compound  symmetry  system  functional  result
ordered Al$_{0.25}$In$_{0.75}$As  P$\bar{4}$3m, no. 215  substitutional silicon impurity at the arsenic site (SiAs), 1 in 16  DFT (PBEsol)  theoretical widest gap near the Fermi level 0.215 eV; theoretical gap between filled and empty levels 0.000 eV
Cs$_2$PdHgBr$_6$  I4/mmm, no. 139  neutral mercury-on-cesium antisite (HgCs), 40-atom cell  hybrid DFT (HSE06)  theoretical widest gap near the Fermi level 1.143 eV; theoretical gap between filled and empty levels 0.915 eV; net spin moment of the cell 1 μB; largest spin moment on one atom 0.433 μB